{"compound": "Cu2BeSnTe4 (copper beryllium tin telluride)", "space_group": "I-4", "system": "(121) slab", "method": "r²SCAN+rVV10", "remark": "may be polar", "surface energy γ [J/m2]": 0.58}
{"compound": "HfZr4N4 (hafnium zirconium nitride)", "space_group": "I4/m", "system": "(001) slab", "method": "DFT (r2SCAN)", "surface energy γ [J/m2]": 1.55}
{"compound": "PrPdCd", "space_group": "P-62m", "system": "(11-21) surface", "method": "DFT (r2SCAN)", "surface energy γ [J/m2]": 0.98}
{"compound": "Ti-Nb-Mo compound Ti4Nb3Mo2", "space_group": "P-1", "system": "(-211) slab", "method": "DFT (r2SCAN)", "surface energy γ [J/m2]": 2.20}
{"compound": "La6Au2N (lanthanum gold nitride)", "space_group": "P2_1/c", "system": "(011) slab", "method": "DFT (r2SCAN)", "surface energy γ [J/m2]": 0.77}
{"compound": "HfZr2O (hafnium zirconium oxide)", "space_group": "Pnna", "system": "(103) slab", "method": "r²SCAN+rVV10", "surface energy γ [J/m2]": 2.18}
{"compound": "KPd3Hg2", "space_group": "P6/mmm", "system": "(11-20) surface", "method": "DFT (r2SCAN)", "surface energy γ [J/m2]": 0.82}
{"compound": "Tl2Cu2SnTe4 (thallium copper tin telluride)", "space_group": "Fmm2", "system": "(110) slab", "method": "r²SCAN+rVV10", "surface energy γ [J/m2]": 0.33}